Formula	Space group	Case	Functional	Remark	Result
amorphous oxide of Ga and Zn in the atomic ratio 1:2	-	O atom (bonded to 2 Ga; 3.91 Å from the defect) at interstitial H (charge +1; as a hydroxyl; nearest metals Ga at 2.4 Å, Zn at 2.5 Å, Zn at 2.5 Å, Zn at 2.6 Å and Zn at 2.8 Å)	r2SCAN	such values missed their lab check; a learned potential made the glass; includes a lasting rearrangement of the glass; the sign means little, as η is near 1	C_Q (e²qQ/h) of ¹⁷O 4.51 MHz; quadrupolar asymmetry 0.99
amorphous 2:1:1 indium-gallium-zinc oxide	-	O atom (of a hydroxyl; neighbours Zn at 1.98 Å (which has 5 O), In at 2.06 Å (5 O); H at 0.985 Å; 0.98 Å from the defect) at interstitial H (charge +1; as a hydroxyl; nearest metals Zn at 2.5 Å, In at 2.5 Å, In at 2.6 Å, Ga at 2.7 Å and In at 3.1 Å), broadening of 1 eV, energy axis shifted so the ZnO peak matches experiment	LAK with a full core hole on r2SCAN geometries	not checked against measurements; a learned potential made the glass	σ$_{peak}$ of the O K-edge absorption (single peak) 1.23 Mb
diamond cubic Si	Fd-3m	Zn on Si's site next to interstitial Ni, net spin 2 μB at charge 0 and 1 μB at charge -1	HISS	the spin is unsure; such values missed their lab check	E$_{em}$^vert (e⁻ capture, initial q = 0) 0.60 eV; Franck-Condon photoionization energy for electron release from charge -1 0.86 eV; vertical PL energy, valence band hole captured by the defect at q = -1 0.56 eV; Franck-Condon photoionization energy for hole release from charge 0 0.82 eV
β-Si$_3$N$_4$(0001) covered with NH$_2$ (6.0 nm⁻²) and NH (6.0 nm⁻²)	-	band of the Si-N stretch of NH2 bonded to Si (mixed with the motion of the slab's own bonds; one mode per cell) at the reacting site before the step N-H* + SiMe3Cl → N-SiMe2Cl* + CH4, simulation cell of 1.5 nm²	HSE06-D3(BJ)	such values missed their lab check in r2SCAN+rVV10	ω$_{harm}$ 851 1/cm
gaseous Mo(C2H4)(CO)	-	name: carbonyl(ethylene)molybdenum	ωB97X-D3(BJ)	a ground state's spin is unsure	length of the shortest bond between central Mo and ligand C 2.117 Å; center-to-ligand d$_{max}$(Mo–C) 2.201 Å; C-Mo-C2H4 angle 179 degrees
interstitial C at the coincidence interface of B20 CoSi(001) with O-terminated α-quartz SiO2(0001)	-	most stable interstitial site, one solute atom per 1.54 nm², matched at 8:7 surface cells, rotated by 0°, SiO2 strained by 2.9% and 1.8%	r2SCAN	not checked against measurements; an idealized interface, with no sites tried inside the SiO2; the partner has distorted; may not be fully relaxed; the host has moments that may be an artifact; the interface was relaxed in a higher electronic state	E$_{seg}$ relative to a bulk CoSi interstitial site (negative = bound) -4.07 eV
wurtzite Al0.75Sc0.25N with Zr on 6.25% of the cation sites and compensating vacancies on 2.08% of the cation sites	-	(0001) film at 0% biaxial strain, one quasi-random Al32Sc12Zr3N48 cell, single domain	r2SCAN+rVV10	-	clamped-ion contribution to the piezoelectric constant e33 -0.43 C m⁻²; e33, ionic part 3.12 C m⁻²; C33 at fixed internal atomic coordinates 375 GPa
splitting of RhCl(CO)$_2$* into RhCl(CO)* and CO* on the (111) face of rhodium with preadsorbed oxygen at 6.0 × 10¹⁴ cm⁻²	-	A = 1.01 nm²	harmonic transition-state theory on r2SCAN+rVV10//rev-vdW-DF2	the same calculation in rev-vdW-DF2 missed its lab check on clean surfaces' barriers; the barrier may be too high, as the path starts above the reactants' lowest state; the slab's lower magnetic state isn't used; may be too fast, as any rise to the separated fragments isn't counted	log10 of the forward rate coefficient in s⁻¹ at 200 °C 10.2; log10 of the forward rate coefficient in s⁻¹ at 300 °C 10.6; log10 of the forward rate coefficient in s⁻¹ at 400 °C 10.9; log10 of the reactive sticking probability at 300 °C, assuming no blocking by the layer 0.0
Te_i (intralayer) in free-standing monolayer 2H-MoTe$_2$	-	-	rev-vdW-DF2	the same atoms are lower as another defect; an unsure charge correction; such values missed their lab check	transition level ε(1−/2−) measured from the VBM 1.76 eV; transition level ε(1−/2−) measured down from the CBM -0.65 eV; position of the -1/-2 defect transition level relative to E$_{vac}$ -3.32 eV
a-InGaZnO$_4$ at a low density of 4.75 g/cm³	-	O atom (neighbours Zn at 1.97 Å (which has 3 O), Zn at 2.04 Å (4 O), In at 2.20 Å (6 O), In at 2.25 Å (6 O); 3.54 Å from the defect) at an O vacancy holding one H (charge 0; as H on metal; the missing O was bonded to 1 In, 1 Ga and 1 Zn; nearest metals In at 1.8 Å, Zn at 2.0 Å, Ga at 2.3 Å, In at 3.7 Å and Zn at 4.1 Å)	HSE06 on r2SCAN geometries	a learned potential made the glass; this form is never the stable one in HSE06	s contribution to the local spin moment in the PAW sphere 0.002 electrons; p-electron spin moment of the atom within its PAW sphere 0.020 electrons
rock salt GaN with Ge on 12.5% of the cation sites and compensating vacancies on 4.17% of the cation sites	-	stress-free, one quasi-random Ga40Ge6N48 cell	LDA	the same calculation in r2SCAN+rVV10 missed its lab check	energy relative to the wurtzite phase 742.4 meV per formula unit
amorphous 5:1:3 indium-gallium-zinc oxide	-	O atom (bonded to 3 In and 1 Zn at 1.94 to 2.31 Å), quenched sample no. 4, free of defects	HSE06 on r2SCAN geometries	such values missed their lab check; a learned potential made the glass	C_Q (e²qQ/h) of ¹⁷O 2.79 MHz